Crystal; Symmetry; Case; Method; Remark; Substitution energy [eV]
InRu; Pm-3m; Hf_{In} defect, site fraction 1/16; rev-vdW-DF2; doubtful: it includes the strain energy of another functional's geometry; -2.74